First-principles data

When electron-impact cracking of FeBr(CO)4 gas to FeBr(CO)3⁺ + CO + 2e⁻ is calculated with r2SCAN-D4//ωB97X-D3(BJ) (remark: not checked against measurements), the thermodynamic threshold energy at 0 K is 9.90 eV.

We ran ωB97M-V//ωB97X-D3(BJ) on the MoO(NH2) + Cl⁻ channel of DEA to gaseous MoOCl(NH2) (remark: not checked against measurements; a ground state's spin is unsure) and found that its thermodynamic threshold energy at 0 K is 0.87 eV.

When the gas-phase ion-pair formation e⁻ + TaF5(OMe2) → TaF5⁻ + Me2O⁺ + e⁻ is calculated with B2GP-PLYP-D3(BJ)//ωB97X-D3(BJ) (remark: not checked against measurements), the thermodynamic threshold energy at 0 K is 9.91 eV.

We ran r2SCAN-D4//ωB97X-D3(BJ) on the gas-phase dissociative electron attachment e⁻ + BCl3(OH2) → BCl3⁻ + H2O (remark: not checked against measurements) and found that its thermodynamic threshold energy at 0 K is -0.45 eV.

We ran PBE0-D3(BJ)//ωB97X-D3(BJ) on the gas-phase dissociative electron attachment e⁻ + isoprene → CH3CCH2 + C2H3⁻ (parent molecule: 2-methyl-1,3-butadiene) (remark: not checked against measurements) and found that its thermodynamic threshold energy at 0 K is 4.17 eV.

When the gas-phase dipolar dissociation e⁻ + CrF → Cr⁺ + F⁻ + e⁻ is calculated with r2SCAN-D4//ωB97X-D3(BJ) (remark: not checked against measurements), the thermodynamic threshold energy at 0 K is 9.05 eV.

We ran r2SCAN-D4//ωB97X-D3(BJ) on the gas-phase dissociative electron attachment e⁻ + 2-C4F8 → CF3CFCCF3 + F⁻ (parent molecule: (E)-octafluoro-2-butene) (remark: not checked against measurements) and found that its thermodynamic threshold energy at 0 K is 1.64 eV.

We ran B2GP-PLYP-D3(BJ)//ωB97X-D3(BJ) on the electron-impact fragmentation of SnH3(OH) gas into the cation SnH2(OH)⁺ and the atomic anion H⁻ (remark: not checked against measurements) and found that its thermodynamic threshold energy at 0 K is 10.00 eV.

When electron-impact cracking of OCH3 gas to HCHO⁺ + H + 2e⁻ (parent molecule: methoxy radical) is calculated with B2GP-PLYP-D3(BJ)//ωB97X-D3(BJ) (remark: not checked against measurements), the thermodynamic threshold energy at 0 K is 11.69 eV.

We ran r2SCAN-D4//ωB97X-D3(BJ) on the gas-phase ion-pair formation e⁻ + Rh(allyl)(CO)2 → Rh(CO)2⁻ + allyl⁺ + e⁻ (remark: not checked against measurements) and found that its thermodynamic threshold energy at 0 K is 9.24 eV.

When the gas-phase dissociative electron attachment e⁻ + GaMe2Et → GaMe2⁻ + C2H5 is calculated with CCSD(T)//ωB97X-D3(BJ) (remark: not checked against measurements), the thermodynamic threshold energy at 0 K is 2.03 eV.

When the gas-phase dissociative ionization e⁻ + GaFBr → GaF⁺ + Br + 2 e⁻ is calculated with CCSD(T)//ωB97X-D3(BJ) (remark: not checked against measurements), the thermodynamic threshold energy at 0 K is 11.88 eV.

When the gas-phase dissociative ionization e⁻ + Sn(dmamp)2 → Sn(dmamp)⁺ + dmamp + 2 e⁻ (dmamp: 1-dimethylamino-2-methyl-2-propoxo) is calculated with B2GP-PLYP-D3(BJ)//ωB97X-D3(BJ) (remark: not checked against measurements), the thermodynamic threshold energy at 0 K is 9.43 eV.

When the CuCl + Br⁻ channel of DEA to gaseous CuClBr is calculated with r2SCAN-D4//ωB97X-D3(BJ) (remark: not checked against measurements; the double hybrid and the other functionals disagree), the thermodynamic threshold energy at 0 K is -0.54 eV.

We ran r2SCAN-D4//ωB97X-D3(BJ) on the reaction AlCl2(OCH2CF3)(g) + e⁻ → AlCl2⁺(g) + OCH2CF3⁻(g) + e⁻ (remark: not checked against measurements) and found that its thermodynamic threshold energy at 0 K is 10.38 eV.

We ran PBE0-D3(BJ)//ωB97X-D3(BJ) on the electron-impact fragmentation of BF3(NH3) gas into the cation BF2(NH3)⁺ and the atomic anion F⁻ (remark: not checked against measurements; a structure keeps a stray imaginary mode) and found that its thermodynamic threshold energy at 0 K is 9.36 eV.